Simulation summary

crystal & space group & case & theory & remark & enthalpy of solution at saturation [eV] & volume change ΔV [Å³ per solute atom] \\
\hline
orthorhombic yttrium copper germanide (Y$_{3}$Cu$_{4}$Ge$_{4}$) & No. 71 & Sb at infinite dilution & r²SCAN & it replaces Ge & 0.29 & 8.4 \\
orthorhombic nickel palladium telluride (NiPd$_{2}$Te$_{2}$) & No. 72 & W at infinite dilution & r²SCAN & it replaces Pd & 1.50 & 0.1 \\